Calculated properties

Mn5Si3B [P63/mcm] | r2SCAN | density: 5.99 g/cm³ | energy above competing phases: 30 meV/atom | cohesive energy: 4.39 eV/atom | states at Fermi level: 0.33 per eV per atom
Ag3V4O12 [C2] | r2SCAN | density: 4.34 g/cm³ | energy above competing phases: 29 meV/atom | cohesive energy: 5.13 eV/atom | states at Fermi level: 0.30 per eV per atom